compound, space group, case, theory, remark, polycrystalline longitudinal sound velocity [km s⁻¹], transverse sound velocity v_t of the polycrystalline aggregate [km s⁻¹], θ_D from the mean sound velocity [K]
AlMo2Mn intermetallic, "F-43m, no. 216", -, PET-OMat-S (machine-learned potential), not the ground state, 5.656, 2.991, 407.4
francium potassium aluminum chloride (Fr2KAlCl6), "Fm-3m, no. 225", -, PET-MAD-S 1.6 (machine-learned potential), -, 3.124, 1.728, 183.5
Sc3BiO, Pm-3m, on the lattice of Sc3InO, MACE-MPA-0 (machine-learned potential), -, 4.938, 2.379, 304.0
InAl4P4Sb, "Imm2, no. 44", -, r²SCAN, -, 6.314, 3.537, 412.1
Ag7Pb intermetallic, "Fm-3m, no. 225", -, PET-OMat-S (machine-learned potential), -, 2.911, 1.075, 135.7
Rb2TaBr6, Fm-3m, -, PET-MAD-S 1.6 (machine-learned potential), -, 2.244, 1.256, 129.9
Ti2Fe7 intermetallic, "Fmmm, no. 69", -, GGA-PBEsol, -, 5.736, 2.842, 418.0
VCrFe4 intermetallic, "F-43m, no. 216", -, PET-OMat-S (machine-learned potential), -, 5.785, 3.405, 494.5